{"formula": "La2RuAgC", "sg": "P4/mmm", "case": "neutral native La interstitial, 30-atom simulation cell", "xc": "r²SCAN+SOC", "DOS within ~0.4 eV of E_F [states/eV per atom]": 0.584}
{"formula": "Ba6NO3F2", "sg": "C2/m", "xc": "r²SCAN", "DOS within ~0.4 eV of E_F [states/eV per atom]": 0.193}
{"formula": "La4SbSe3", "sg": "I4/mmm", "case": "Bi-on-Sb substitution, 1 of 5 replaced", "xc": "DFT-LDA", "DOS within ~0.4 eV of E_F [states/eV per atom]": 0.604}
{"formula": "Ta5Rh", "sg": "P4/mmm", "case": "Sn substituting for Ta (site 2 of 3), 1 in 20", "xc": "TM", "DOS within ~0.4 eV of E_F [states/eV per atom]": 0.799}
{"formula": "L21 MgNi2Sb", "case": "Ge-on-Sb substitution, 1 of 8 replaced", "xc": "r²SCAN", "DOS within ~0.4 eV of E_F [states/eV per atom]": 0.438}
{"formula": "WMo2SnS8", "sg": "P3m1", "case": "neutral S-on-Mo antisite (site 1 of 2), 36-atom cell", "xc": "r²SCAN+rVV10", "DOS within ~0.4 eV of E_F [states/eV per atom]": 0.110}
{"formula": "Zr3Ti5N8", "sg": "R-3m", "case": "Bi-on-Zr substitution (site 1 of 2), 16.7% Bi doping", "xc": "GGA-PBEsol", "DOS within ~0.4 eV of E_F [states/eV per atom]": 0.365}
{"formula": "LaY2Ag3", "sg": "P4/mmm", "xc": "rSCAN", "DOS within ~0.4 eV of E_F [states/eV per atom]": 0.814}
{"formula": "cubic BaFeO3", "sg": "Pm-3m", "case": "Cr-on-Fe substitution, 1 of 7 replaced", "xc": "GGA-PBEsol", "DOS within ~0.4 eV of E_F [states/eV per atom]": 0.260, "spin polarization around the Fermi energy [%]": -35.25, "cell spin magnetic moment [Bohr magnetons]": 21.25, "largest local magnetic moment (spin contribution) [Bohr magnetons]": 3.084}
{"formula": "Ca2Zn3Ga4Al", "sg": "P-4m2", "case": "Ni-on-Al substitution, 1 of 4 replaced", "xc": "GGA-PBEsol", "DOS within ~0.4 eV of E_F [states/eV per atom]": 0.337}
{"formula": "CuAl2-type Cr2B", "xc": "SG4", "DOS within ~0.4 eV of E_F [states/eV per atom]": 0.832}
{"formula": "Ni3CuAl2", "sg": "P4/mmm", "xc": "WC", "DOS within ~0.4 eV of E_F [states/eV per atom]": 0.485}